Simulation summary

formula  symmetry  theory  Debye temperature from elastic constants [K]
CaCl₄Pb  P4/mmm  DFT-PBEsol  200.4
AuCoIn  Imma  DFT-PBEsol  283.9
WTi3Si3Ge  Pm  DFT-PBEsol  422.1
C₃GeSi₃Sn  R3m  DFT-PBEsol  552.3
CaIn₂La₄N₂Sr  I4/mmm  PET-MAD-S 1.6 (machine-learned potential)  291.3
KAgMgSeS  P-1  DFT-PBEsol  155.5
Ag2AuTlTiS4  P-42m  PET-OMat-S (machine-learned potential)  128.8
CaH₂Pt  R3̄m  DFT-PBEsol  217.1
Ru₃W  I4/mmm  hybrid DFT (HSE06)  507.8
LuSbO3  R3m  DFT-PBEsol  261.2
K2Cd2STe2  C2/m  DFT-PBEsol  138.0
Al₂GaP₃  Imm2  PET-MAD-S 1.6 (machine-learned potential)  489.4
ScSnZr₄  Cmmm  DFT-PBEsol  282.5
As₂PSb₃Y₆  C2/m  DFT-PBEsol  312.7
Ca₃Se₂Te  P3̄m1  hybrid DFT (HSE06)  303.2
AuBiOTe  Cmme  DFT-PBEsol  189.9